- NiCrF₆ in R3̄: r²SCAN+U ferromagnetic stabilization energy at fixed geometry -14.4 meV per magnetic atom, shift in FM stabilisation energy relative to antiparallel order for each 1% of volume expansion 1.28 meV per magnetic atom, (V_↑↑ − V_↑↓)/V_↑↓ 1.30 %, moment magnitude with parallel spin alignment relative to that with antiparallel alignment 1.01, absolute change in the FM–AFM energy difference for a 1% volume increase 1.28 meV per magnetic atom, magnitude of the volume change needed to make the two magnetic orders degenerate 10.8 %
- MoFeAl₄ in F222: r²SCAN ferromagnetic stabilization energy at fixed geometry 124.6 meV per magnetic atom, shift in FM stabilisation energy relative to antiparallel order for each 1% of volume expansion -2.83 meV per magnetic atom, (V_↑↑ − V_↑↓)/V_↑↓ -0.39 %, moment magnitude with parallel spin alignment relative to that with antiparallel alignment 1.06
- FePO₄ in I4̄: r²SCAN+U ferromagnetic stabilization energy at fixed geometry -14.9 meV per magnetic atom, shift in FM stabilisation energy relative to antiparallel order for each 1% of volume expansion -0.29 meV per magnetic atom, moment magnitude with parallel spin alignment relative to that with antiparallel alignment 1.00
- MnP-type FeAs: r²SCAN ferromagnetic stabilization energy at fixed geometry -172.8 meV per magnetic atom, shift in FM stabilisation energy relative to antiparallel order for each 1% of volume expansion 1.05 meV per magnetic atom, moment magnitude with parallel spin alignment relative to that with antiparallel alignment 0.98
- Zr₂FeAl₃ in R3̄m: r²SCAN ferromagnetic stabilization energy at fixed geometry 28.3 meV per magnetic atom, shift in FM stabilisation energy relative to antiparallel order for each 1% of volume expansion -0.34 meV per magnetic atom, (V_↑↑ − V_↑↓)/V_↑↓ -0.04 %, moment magnitude with parallel spin alignment relative to that with antiparallel alignment 1.11
- LiVSi2O6 in Pbcn: r²SCAN+U ferromagnetic stabilization energy at fixed geometry -20.2 meV per magnetic atom, shift in FM stabilisation energy relative to antiparallel order for each 1% of volume expansion 2.93 meV per magnetic atom, (V_↑↑ − V_↑↓)/V_↑↓ 0.32 %, moment magnitude with parallel spin alignment relative to that with antiparallel alignment 1.01, absolute change in the FM–AFM energy difference for a 1% volume increase 2.93 meV per magnetic atom, magnitude of the volume change needed to make the two magnetic orders degenerate 5.7 %
- TlCuF₃ in I4/mcm: r²SCAN ferromagnetic stabilization energy at fixed geometry -63.1 meV per magnetic atom, shift in FM stabilisation energy relative to antiparallel order for each 1% of volume expansion -0.83 meV per magnetic atom, (V_↑↑ − V_↑↓)/V_↑↓ -0.38 %, moment magnitude with parallel spin alignment relative to that with antiparallel alignment 1.06
- Tl₂CrBr₄ in P4/mmm: r²SCAN ferromagnetic stabilization energy at fixed geometry -20.9 meV per magnetic atom, shift in FM stabilisation energy relative to antiparallel order for each 1% of volume expansion 0.73 meV per magnetic atom, moment magnitude with parallel spin alignment relative to that with antiparallel alignment 1.00, (V_↑↑ − V_↑↓)/V_↑↓ 0.32 %, −Δ(EFM − E_AFM)/(EFM − E_AFM) for a 1% volume increase 3.5 %, stabilisation energy of antiparallel over parallel spin order on the same fixed structure 21 meV per magnetic atom
- Fe₂VO₄ in Imma: r²SCAN+U ferromagnetic stabilization energy at fixed geometry -152.1 meV per magnetic atom, shift in FM stabilisation energy relative to antiparallel order for each 1% of volume expansion 4.90 meV per magnetic atom, (V_↑↑ − V_↑↓)/V_↑↓ 1.54 %, moment magnitude with parallel spin alignment relative to that with antiparallel alignment 1.04
- Sr₃PbMn₄O₁₂ in Im3̄m: r²SCAN+U ferromagnetic stabilization energy at fixed geometry -66.9 meV per magnetic atom, shift in FM stabilisation energy relative to antiparallel order for each 1% of volume expansion 6.38 meV per magnetic atom, moment magnitude with parallel spin alignment relative to that with antiparallel alignment 1.06, absolute change in the FM–AFM energy difference for a 1% volume increase 6.38 meV per magnetic atom, magnitude of the volume change needed to make the two magnetic orders degenerate 7.9 %
- VOF in Pmmn: r²SCAN+rVV10 ferromagnetic stabilization energy at fixed geometry -7.3 meV per magnetic atom, shift in FM stabilisation energy relative to antiparallel order for each 1% of volume expansion -0.81 meV per magnetic atom, (V_↑↑ − V_↑↓)/V_↑↓ -0.82 %, moment magnitude with parallel spin alignment relative to that with antiparallel alignment 1.02, absolute change in the FM–AFM energy difference for a 1% volume increase 0.81 meV per magnetic atom, magnitude of the volume change needed to make the two magnetic orders degenerate 4.4 %
- V2O3F in Amm2: r²SCAN+U ferromagnetic stabilization energy at fixed geometry 20.4 meV per magnetic atom, shift in FM stabilisation energy relative to antiparallel order for each 1% of volume expansion -0.43 meV per magnetic atom, (V_↑↑ − V_↑↓)/V_↑↓ -0.14 %, moment magnitude with parallel spin alignment relative to that with antiparallel alignment 1.03
- Zr₂Fe₃Co in R3̄m: r²SCAN ferromagnetic stabilization energy at fixed geometry 73.7 meV per magnetic atom, shift in FM stabilisation energy relative to antiparallel order for each 1% of volume expansion 3.10 meV per magnetic atom, (V_↑↑ − V_↑↓)/V_↑↓ 2.40 %, moment magnitude with parallel spin alignment relative to that with antiparallel alignment 1.19
- SrPrCrO₄ in I4mm: r²SCAN+U (remark: 4f moments left out) ferromagnetic stabilization energy at fixed geometry -86.7 meV per magnetic atom, shift in FM stabilisation energy relative to antiparallel order for each 1% of volume expansion 3.76 meV per magnetic atom, moment magnitude with parallel spin alignment relative to that with antiparallel alignment 1.01, (V_↑↑ − V_↑↓)/V_↑↓ 0.41 %, −Δ(EFM − E_AFM)/(EFM − E_AFM) for a 1% volume increase 4.3 %, stabilisation energy of antiparallel over parallel spin order on the same fixed structure 87 meV per magnetic atom
- CuCo₂ScO₆ in R3: r²SCAN+rVV10 ferromagnetic stabilization energy at fixed geometry 57.0 meV per magnetic atom, shift in FM stabilisation energy relative to antiparallel order for each 1% of volume expansion 0.69 meV per magnetic atom, (V_↑↑ − V_↑↓)/V_↑↓ 0.05 %, moment magnitude with parallel spin alignment relative to that with antiparallel alignment 1.35
- CoCrO3 in R-3: r²SCAN+U ferromagnetic stabilization energy at fixed geometry -62.9 meV per magnetic atom, shift in FM stabilisation energy relative to antiparallel order for each 1% of volume expansion 3.40 meV per magnetic atom, (V_↑↑ − V_↑↓)/V_↑↓ 0.51 %, moment magnitude with parallel spin alignment relative to that with antiparallel alignment 1.07, −Δ(EFM − E_AFM)/(EFM − E_AFM) for a 1% volume increase 5.4 %, stabilisation energy of antiparallel over parallel spin order on the same fixed structure 63 meV per magnetic atom
- La2NiMnO6 in C2/m: r²SCAN+U ferromagnetic stabilization energy at fixed geometry 30.5 meV per magnetic atom, shift in FM stabilisation energy relative to antiparallel order for each 1% of volume expansion -0.50 meV per magnetic atom, (V_↑↑ − V_↑↓)/V_↑↓ -0.08 %, moment magnitude with parallel spin alignment relative to that with antiparallel alignment 1.02
- Heusler Co2NbAl in Fm-3m: r²SCAN ferromagnetic stabilization energy at fixed geometry 126.8 meV per magnetic atom, shift in FM stabilisation energy relative to antiparallel order for each 1% of volume expansion -3.03 meV per magnetic atom, (V_↑↑ − V_↑↓)/V_↑↓ -0.93 %, moment magnitude with parallel spin alignment relative to that with antiparallel alignment 0.93